Simulation summary

r2SCAN on r2SCAN+rVV10 geometries gives a surface N atom (bonded to H and Si, and to Hf of the adsorbate; level with the adsorbate-free surface's top heavy atom) beside the adsorbed product of the step N-H* + N-Hf(NH2)3* → (N)2Hf(NH2)2* + NH3 (earlier: HfCl4 binds at N-H and loses Cl as HCl, then NH3 replaces the grafted group's Cl with NH2, releasing HCl (three times)) on β-Si₃N₄(0001) termination carrying 6.0 NH₂ + 6.0 NH per nm² (0.67 nm⁻² coverage) (remark: the product may have lower forms) an atoms-in-molecules (AIM) charge on N in the ground state of -1.75 e and a Bader charge on core-ionised N, counting the hole's positive charge of -1.45 e. r²SCAN predicts that P substituting for Al in wurtzite aluminum nitride [P6₃mc, hexagonal] (charge 0, atom: N with 1 P at 1.78 Å and 3 Al at 1.91 to 1.97 Å, 1.8 Å from the defect) has a QTAIM atomic charge of N in the ground state of -2.25 e and a Bader charge difference Δq of N (defective minus pristine crystal) of 0.15 e. r2SCAN on r2SCAN+rVV10 geometries predicts that an N atom (in C4H13HfN2O; bonded to 2 C and Hf, and to Hf of the surface; one of 2 alike) of the adsorbed product of the step O-Hf(NMe2)3* + H2O → O-Hf(NMe2)2(OH)* + HNMe2 (earlier: Hf(NMe2)4 binds at O-H and loses NMe2 as HNMe2) on hydroxylated monoclinic HfO2(-111), with 2.3 terminal OH and 2.3 bridging OH per nm² (coverage 0.76 per nm²) (remark: the product may have lower forms) has an atoms-in-molecules (AIM) charge on N in the ground state of -1.30 e, a Bader charge on core-ionised N, counting the hole's positive charge of -1.21 e, a number of electrons gained by the adsorbate on core-hole formation from Bader analysis, which overestimates the charge transfer of 0.23 and a range (max − min) of N 1s shifts over like atoms in the initial-state approximation of 0.15 eV. r2SCAN on r2SCAN+rVV10 geometries predicts that an N atom (in C3H8N; bonded to 2 C, and to Si of the surface) of reacted Hf(NEtMe)4 (split into C6H16HfN2 (on O and Si) and 2 × C3H8N (on Si)) on dried amorphous SiO2, with strained, exposed Si and 1.4 free OH per nm² (coverage 0.69 per nm²) (remark: one small patch, and a learned potential made the glass; the surface is metastable, as it has a lower form; other products may be lower) has an atoms-in-molecules (AIM) charge on N in the ground state of -1.58 e, a Bader charge on core-ionised N, counting the hole's positive charge of -1.33 e and a number of electrons gained by the adsorbate on core-hole formation from Bader analysis, which overestimates the charge transfer of 0.13.